Calculated properties

compound	space group	functional	average volume per atom [Å³ per atom]
AgCr<sub>2</sub>CuSe<sub>8</sub>Sn<sub>2</sub>	Imm2, No. 44	GAM	25.3
Al<sub>3</sub>InP<sub>2</sub>Sb<sub>2</sub>	P3m1, No. 156	DFT-PBEsol	25.9
Mo<sub>4</sub>Os<sub>4</sub>Ta<sub>3</sub>V<sub>5</sub>	P-43m, No. 215	DFT-PBEsol	14.6
BC<sub>3</sub>Sc<sub>3</sub>	P4/mmm, No. 123	PET-OMat-S (machine-learned potential)	12.3
Sc6Ag5AuAl6	P3	DFT-HSE06	18.7
Ag<sub>2</sub>CuInSe<sub>4</sub>	I-42m, No. 121	DFT-PBEsol	22.0
AlCd<sub>2</sub>CuSe<sub>4</sub>	I-4, No. 82	TM	24.6
MgSe<sub>3</sub>Zn<sub>2</sub>	I-4m2, No. 119	r2SCAN+D3(BJ)	23.5